First-principles data

1. amorphous InGaZnO4 of low density (5.24 g/cm³), O atom (bonded to 1 In, 1 Ga and 1 Zn; 3.63 Å from the defect) at an O vacancy (charge +2; the missing O was bonded to 1 Ga and 3 Zn; nearest metals Zn at 1.8 Å, Ga at 2.0 Å, Zn at 2.8 Å, Zn at 2.8 Å and In at 3.5 Å): r2SCAN (remark: not checked against measurements; a learned potential made the glass; includes a lasting rearrangement of the glass; without the cell's charged background, about 0.2 eV higher per unit of positive charge; with the core hole its sign may differ) O 1s XPS binding energy shift (initial-state approximation) referenced to the mean of all O sites in the defect-free film -0.35 eV, O 1s binding energy shift without final-state effects, relative to the same atom in the absence of the defect 0.02 eV